{"compound": "orthorhombic Be1 Te2 Zn1(010) surface", "space_group": "Pmc2_1, #26", "system": "21.4 Å film", "method": "PET-MAD-S 1.6 (machine-learned potential)", "surface formation energy [J m-2]": 0.4}
{"compound": "Yb2Ni4SnPb", "space_group": "P4/mmm", "method": "r2SCAN meta-GGA", "remark": "doubtful: the average over energy may be far from the value at the Fermi level itself, and can even change the other way", "DOS within ~0.4 eV of E_F [states/eV per atom]": 3.610}
{"compound": "tetragonal Ir2 La1 Sc1 Ti1(100) surface", "space_group": "I-4m2, #119", "system": "4.3 Å film", "method": "r²SCAN+D3(BJ)-ATM", "surface formation energy [J m-2]": 1.5}
{"compound": "tetragonal Co3 Ir2 Pt1", "space_group": "P4/mmm, #123", "method": "PET-OMat-S (machine-learned potential)", "volume [Å3/atom]": 13}
{"compound": "Pt3Cu2In", "space_group": "Cmmm", "system": "(010) surface, 6.0 Å film", "method": "r²SCAN+SOC", "electron work function [eV]": 4.9}
{"compound": "Ba2CN2BrI", "space_group": "Cm", "system": "neutral N-on-Br antisite, 28-atom cell, from the pure elements", "method": "HSE06 hybrid DFT", "formation energy E_f [eV]": 6.1}
{"compound": "tetragonal Fe2 Mn1 N1 Sn1", "space_group": "P4/mmm, #123", "system": "Ga-for-Sn substitution (GaSn), 12.5% Ga", "method": "GGA-PBEsol", "remark": "doubtful: a reported test of magnetic order or of stability may not show what is said of it", "total spin moment m_s of the cell [μ_B]": 19.63, "largest on-site spin moment [μ_B]": 1.327}
{"compound": "rhombohedral Bi1 Cs1 Na2", "space_group": "R-3m, #166", "system": "neutral H interstitial defect (H_i), 32-atom cell, from the pure elements", "method": "vdW-DF3-opt1", "remark": "doubtful: it includes the strain energy of another functional's geometry", "formation energy E_f [eV]": 0.6}
{"compound": "Fr5HF4", "space_group": "I4/m", "method": "GGA-PBEsol", "hole conductivity effective mass (directional harmonic mean) [m_e]": 1.270, "Voigt–Reuss–Hill shear modulus [GPa]": 9.53, "VRH Young's modulus [GPa]": 24.77, "elastic stiffness coefficient c11 [GPa]": 38.27, "elastic stiffness coefficient c12 [GPa]": 13.57}
{"compound": "rhombohedral Ag3 Cu2", "space_group": "R-3m, #166", "method": "DFT-LDA", "DOS within ~0.4 eV of E_F [states/eV per atom]": 0.289}
{"compound": "tetragonal Mo1 Ru2 Ti3(101) surface", "space_group": "P4/mmm, #123", "system": "11.6 Å film", "method": "r2SCAN meta-GGA", "surface formation energy [J m-2]": 2.8}
{"compound": "triclinic In2 Mo1 O8 W1", "space_group": "P-1, #2", "method": "r2SCAN meta-GGA", "mass density [g/cm^3]": 7.247, "mean nearest-neighbour distance [Å]": 1.968, "a-axis length [Å]": 4.786, "unit-cell parameter b [Å]": 5.715, "c [Å]": 5.722, "average distance between W and its 6 nearest neighbours [Å]": 1.933}